First-principles data

Within r2SCAN, substitutional lithium on the copper site (site 1 of 4) in Cu8InMg3 (Cm) (1 in 24) is found to have a near-Fermi-level density of states (DOS, window half-width ≈ 0.4 eV) of 0.381 states/eV per atom.
Substitutional tungsten on the molybdenum site in double perovskite Ba2CoMoO6 (1 in 4) was studied in PBEsol, where its near-Fermi-level density of states (DOS, window half-width ≈ 0.4 eV) equals 0.336 states/eV per atom, its spin polarization around the Fermi energy equals -85.64 %, its total spin magnetic moment of the cell equals 12 μ_B and its maximum local spin moment equals 2.601 μ_B.
Within r²SCAN-L, IrNb3 (Pm-3n) is found to have a near-Fermi-level density of states (DOS, window half-width ≈ 0.4 eV) of 0.773 states/eV per atom.
Substitutional arsenic on the silicon site in AlC2Nb4Si (P-6m2) (1 in 4) was studied in PBEsol, where its near-Fermi-level density of states (DOS, window half-width ≈ 0.4 eV) equals 0.369 states/eV per atom.
Cu4Pd5Pt (P2/m) was studied in PBEsol, where its near-Fermi-level density of states (DOS, window half-width ≈ 0.4 eV) equals 0.886 states/eV per atom and its excess enthalpy over a mechanical mixture of R-3m Pt3Cu2 and R-3m Pd3Cu2 equals -2.232 meV/atom.
the (11-20) AlCuZr surface (P-6m2) (8.4 Å film) was studied in WC, where its near-Fermi-level density of states (DOS, window half-width ≈ 0.4 eV) equals 0.861 states/eV per atom.
Within optB88-vdW, a neutral Co vacancy (site 1 of 2) in IrCo6Ni (P-6m2) (24-atom cell) is found to have a near-Fermi-level density of states (DOS, window half-width ≈ 0.4 eV) of 1.234 states/eV per atom, a spin polarization around the Fermi energy of -33.19 %, a total spin magnetic moment of the cell of 30.37 μ_B and a maximum local spin moment of 1.702 μ_B.
ScSe2Y (Cm) was studied in HSE06, where its near-Fermi-level density of states (DOS, window half-width ≈ 0.4 eV) equals 0.288 states/eV per atom.